- H/Ru(0001) (1 ML, fcc hollow), C atom (in a molecule with no bond to the surface; bonded to 3 H and O; 7.3 Å above the adsorbate-free surface's top heavy atom) of intact adsorbed Hf(OMe)4, adsorbed at a surface density of 0.99 × 10¹⁴ per cm²: r2SCAN on r2SCAN+rVV10 geometries (remark: the hole is probably overscreened in this small cell; a charge-transfer final state, so the main line may lie higher) Bader charge of C (with the core hole, counting its charge) -0.61 e, adsorbate's gain of Bader electrons with the core hole (which overstates the charge transfer) 0.64